DFT results

When F on O's site next to P on Si's site in α-quartz SiO2 [P3221] (charge -1, spin 1/2, about C1 symmetry, nucleus: O with 1 Si at 1.61 Å and 1 P at 1.62 Å, 1.62 Å from the atom with the most spin) is calculated with HSE06 (remark: this charge is never the stable one), the integrated p spin density inside the atomic PAW sphere is 0.008 electrons.

We ran HSE06 on the complex formed by a substitutional carbon impurity at the oxygen site and a substitutional silicon impurity at the hafnium site in m-hafnium(IV) oxide (charge +1, spin 1/2, on the O site with 4 Hf at a mean 2.20 Å, about C1 symmetry, nucleus: O with 3 Hf at 2.06 to 2.14 Å, 2.7 Å from the atom with the most spin) (remark: this charge is never the stable one) and found that its integrated p spin density inside the atomic PAW sphere is 0.017 electrons.